First-principles data

[DFT (r2SCAN)] Bi(SeO3)Cl [Pnma, #62]: computed lowest direct energy gap with spin–orbit effects = 3.44 eV
[DFT (r2SCAN)] YTiNi2 [P4/mmm, #123]: interband imaginary permittivity ε″ at 3 eV = 17, interband imaginary permittivity ε″ at 5 eV = 6.0
[DFT (r2SCAN)] CdZn7Se8 [F-43m]: shear elastic modulus = 27.1 GPa, E = 71.0 GPa, Poisson's ratio (μ) = 0.31, ρ = 5.32 g/cc, bulk modulus under hydrostatic loading = 62.9 GPa, universal elastic anisotropy index = 0.79
[r2SCAN+rVV10 shifted to the HSE06 gap] C14H14BrNO5 [P21, #4]: long-wavelength index of refraction = 1.72, optical permittivity ε_opt = 2.94, real part of the complex refractive index at 589 nm = 1.75, long-wavelength refractive-index anisotropy = 0.237, optical anisotropy Δn (589 nm) = 0.265, Abbe value = 28
[DFT (r2SCAN)] Cu2Al2Se3S [C2, #5]: mn* at 7° to the bc-plane normal = 0.18 m0, electron effective mass at 7° from the c axis = 0.19 m0, conduction-band effective mass along b = 0.20 m0
[r2SCAN+rVV10 shifted to the HSE06 gap] TlScTe2 [R-3m, #166]: computed absorption edge offset above Eg = 1.19 eV, E_onset (direct absorption, α = 10/μm) = 2.21 eV, absorption coefficient at 589 nm from direct transitions = 3.2 per μm, theoretical maximum power conversion efficiency of a 0.5 μm thick solar cell from direct absorption = 5.2 %
[DFT (r2SCAN)] CaLa2Cu3 [P4/mmm, #123]: mean atoms-in-molecules (AIM) basin volume for Ca = 15.4 Å³, mean atoms-in-molecules (AIM) basin volume for La = 23.8 Å³, mean atoms-in-molecules (AIM) basin volume for Cu = 26.2 Å³
[r2SCAN+U] α-MnO(OH): largest magnetic moment from the spin density integrated over an atomic sphere = 3.31 μ_B, energy of the most stable non-altermagnetic spin configuration with respect to the most stable altermagnetic one = -17 meV per magnetic atom
[r2SCAN+rVV10 shifted to the HSE06 gap] CsLuMgSe3 [Cmcm]: real part of the refractive index for E ∥ a at 589 nm = 2.35, refractive index nb at 589 nm = 2.24, n (E ∥ c, λ = 589 nm) = 2.33
[DFT (r2SCAN)] Ni6Ge2P [P-62m, #189]: interband imaginary permittivity ε″ at 0.5 eV = 16, interband imaginary permittivity ε″ at 0.75 eV = 20, interband imaginary permittivity ε″ at 1 eV = 29, interband imaginary permittivity ε″ at 1.25 eV = 36, interband imaginary permittivity ε″ at 1.5 eV = 38, interband imaginary permittivity ε″ at 2 eV = 23
[hybrid DFT (HSE06)] C14H24N2O16S2 [P-1, #2]: computed band gap = 4.20 eV
[r2SCAN+rVV10] BaGa2Po4 [I422, #97]: zz component of the Ba electric-field-gradient tensor in its principal axis system = 2.38 ×10²¹ V/m², asymmetry parameter of the electric field gradient at Ba = 0.00, Ba quadrupolar coupling magnitude = 13.6 MHz, frequency of the uppermost Ba NQR line = 6.80 MHz, zz component of the Ga electric-field-gradient tensor in its principal axis system = -0.58 ×10²¹ V/m², asymmetry parameter of the electric field gradient at Ga = 0.97
[r2SCAN+U] SrLa2Mn2O7 [I4/mmm, #139]: net magnetization = 0.60 T, spin polarisation at the Fermi level = 100 %
[r2SCAN+rVV10] TlBaScCl6 [P-31c, #163]: ΔE_hull = 71 meV/atom, cohesive energy = 4.19 eV atom⁻¹, ρ = 3.50 g/cc, spin-orbit-corrected formation energy per atom = -2.321 eV atom⁻¹
[DFT (r2SCAN)] MgCoGe [Pnma]: occupation n_3d per Co atom = 8.1, mean energy of the filled cobalt 3d states measured from the Fermi level = -1.69 eV, occupation n_4s per Ge atom = 1.6, mean energy of the filled germanium 4s states measured from the Fermi level = -9.17 eV, occupation n_4p per Ge atom = 3.6, mean energy of the filled germanium 4p states measured from the Fermi level = -3.46 eV
[DFT (r2SCAN)] Zr5N6 [C2/m, #12]: zirconium 4d density of states at the Fermi energy per eV per zirconium atom = 0.41, nitrogen 2p density of states at the Fermi energy per eV per nitrogen atom = 0.10